Calculated properties

monoclinic nickel diphosphide [#15] by r²SCAN -> wavenumber shift per unit pressure of the highest-lying mode 4.6 cm-1/GPa, Grueneisen coefficient of the highest-lying vibrational mode 0.99, smallest Gruneisen parameter of phonon modes at 50 cm-1 and above -1.27, volumetric elastic modulus 101 GPa
SrMnF5 [#15] by r²SCAN+U -> average on-site force constant of Sr 129 N/m, average on-site force constant of Mn 419 N/m, average on-site force constant of F 111 N/m
cobaltite (cobalt sulfarsenide) by r²SCAN -> root-mean-square displacement of Co along one axis at 298 K 0.054 Å, root-mean-square displacement of As along one axis at 298 K 0.057 Å, root-mean-square displacement of S along one axis at 298 K 0.059 Å
Ag2MgSnTe4 [#82], at T = 300 K by r²SCAN+rVV10 -> frequency at 50% cumulative lattice thermal conductivity for 100 nm grains 25 cm⁻¹, frequency at 90% cumulative lattice thermal conductivity for 100 nm grains 68 cm⁻¹
PbB5O7F3 [Cmc21] by r²SCAN -> heat capacity per unit mass at constant volume and 298 K 0.517 kJ/(kg K)
mercury(II) hydroxide fluoride [#19] by r²SCAN -> C11 69.5 GPa, C12 34.3 GPa, C13 39.0 GPa, C22 47.3 GPa, C23 31.5 GPa, C33 106 GPa
Cu2CdGeSe2S2 [C2], holes by r²SCAN + spin-orbit coupling (remark: The undoped crystal's own electrons and holes change the coefficient by 10 μV/K or more up to 10¹⁸ per cm³ at 600 K and up to 10¹⁹ at 900 K, and the second set's often at heavier doping and lower temperature too. Those values, of which some even have their sign reversed, hang on the gap, and on giving electrons and holes the same relaxation time. r2SCAN usually makes a gap too narrow. HSE06 gives these bands a gap of 1.18 eV) -> thermopower S with 1e+18 carriers/cm³ at 600 K 271 uV/K, thermopower S with 1e+19 carriers/cm³ at 600 K 479 uV/K, thermopower S with 1e+20 carriers/cm³ at 600 K 294 uV/K, thermopower S with 1e+21 carriers/cm³ at 600 K 129 uV/K
Ag2(NO3)Br [#62] by r²SCAN (remark: has imaginary modes; without LO-TO splitting) -> ω_max(Γ) 1409 cm⁻¹
Cd2TeS [#156] by r²SCAN+rVV10 and r²SCAN -> C11 69.7 GPa, C12 41.8 GPa, C13 36.2 GPa, C33 82.2 GPa, C44 11.1 GPa, C14 -2.0 GPa
hexagonal dysprosium oxide by r²SCAN -> upper limit of the phonon spectrum 631 cm⁻¹, zone-center wavenumber νLO of the highest longitudinal mode 631 cm⁻¹, average phonon wavenumber 302 cm⁻¹, TD derived from the average phonon frequency 580 K, width of the widest forbidden frequency range between phonon bands 0 cm⁻¹, zero-point vibrational energy 56.2 meV atom⁻¹; vs measured: Dy2O3 (Mn2O3 type, Ia-3): Debye temperature 377.9 K (polycrystal, 298 K, from elastic constants)
RbGdS2 [#166], at T = 300 K by r²SCAN+rVV10 -> frequency below which phonons contribute 50% of κL 56 cm⁻¹, frequency below which phonons contribute 90% of κL 104 cm⁻¹
rubidium hexafluorotitanate [#186] by r²SCAN -> low-frequency dielectric constant 7